1. bare amorphous Al2O3, reaction [C6H6N]* + Ru(tmm)(CO)3 → [C6H6N]Ru(tmm)(CO)2* + CO (Ru(tmm)(CO)3 = tricarbonyl(trimethylenemethane)ruthenium) at a full inhibitor layer of aniline (bound by aniline → C6H6N* + H*; 2.7 per nm²), less one molecule per cell,, 1.11 nm² cell: ωB97M-V//r2SCAN+rVV10 (remark: not checked against measurements; one patch of a glass that a learned potential made) reaction energy before product desorption, relative to the separated reactants 0.57 eV, net reaction energy with reactants and products at infinite separation 0.96 eV